Simulation summary

ωB97X-V predicts that the transition structure for gas-phase silyl-group transfer between MoI4 and SiHCl3 to form Mo(SiCl3)I3 and HI (triplet path) has a length of the forming H–I bond of 1.92 angstrom and a H–I Mayer bond order (forming bond) of 0.39.